Calculated properties

cesium rhodium chloride (Cs₃RhCl₇) in P4/mbm by r2SCAN+rVV10 → mean Bader charge (Cs) 0.88 e, mean Bader charge (Rh) 1.19 e, mean Bader charge (Cl) -0.55 e
lithium chromium oxide (Li₅CrO₄) in P2/m by r2SCAN+U shifted to the HSE06 gap → refractive index at long wavelengths 1.81, electronic permittivity 3.27, refractive index at 589 nm 1.84, birefringence at long wavelengths 0.054, birefringence at 589 nm 0.060, Abbe number 39
sodium bismuth vanadium selenide (Na₃Bi₂VSe₆) in C2/m by r2SCAN+rVV10 → energy above hull 26 meV/atom, cohesive energy 3.40 eV/atom, density 5.70 g/cm³, formation energy with spin-orbit coupling -0.879 eV/atom
potassium thallium indium telluride (K₂TlInTe₄) in I-42m by r2SCAN+rVV10 → distance to the next valence band 0.09 eV
rubidium hexafluoromanganate(IV) in Fm-3m by HSE → theoretical band gap 5.74 eV
cesium dysprosium thulium selenide (Cs₃Dy₂TmSe₆) in C2/m by r2SCAN+rVV10 → electron density of states mass 1.1 m_e, effective density of conduction states at 300 K 3e+19 per cm³, distance to the next conduction band 0.51 eV, hole mass 0.76 m_e, hole density of states mass 1.5 m_e, effective density of valence states at 300 K 4.5e+19 per cm³
ZnCuP₂O₇ in P-1 by r2SCAN+U → volume 10.8 Å³/atom
indium aluminum chromium telluride (In₂AlCrTe₆) in C2/c by r2SCAN+rVV10 → distance to the next valence band of its spin 0.02 eV
MnLi₂SiS₄ in Pna2₁ by r²SCAN → distance to the next valence band of its spin 0.00 eV
Mg₄As₂O in I4/mmm by r2SCAN shifted to the HSE06 gap → refractive index at long wavelengths 2.82, electronic permittivity 7.95, refractive index at 589 nm 3.11, birefringence at long wavelengths 0.011, birefringence at 589 nm 0.006, onset of direct absorption at 1 per μm 2.72 eV
Ba-Au-Zn compound Ba₃Au₃Zn₈ in C2/m by r²SCAN → states at the Fermi level per eV per atom of its element (Ba 5d) 0.58, states at the Fermi level per eV per atom of its element (Au 5d) 0.046, states at the Fermi level per eV per atom of its element (Zn 3d) 0.004
sodium cerium holmium sulfide (Na₄Ce₃HoS₈) in R-3m by HSE (remark: 4f levels left out) → theoretical band gap 2.80 eV